The band of the O-H stretch of hydrogen-bonded OH bonded to Si (2 modes per cell) at the reacting site before the step O-Hf(C5H5)(OH)2* + H2O → O-Hf(OH)3* + CpH (earlier: HfCp(NMe2)3 binds at O-H and loses NMe2 as HNMe2, then H2O replaces the grafted group's NMe2 with OH, releasing HNMe2 (twice)) on α-cristobalite SiO2(101) with a single-silanol density of 4.9 nm⁻² (slab model with a cell area of 1.6 nm²) was studied in GGA-PBEsol (remark: not checked against measurements), where its infrared intensity per cell for polarization perpendicular to the surface equals 390 km/mol.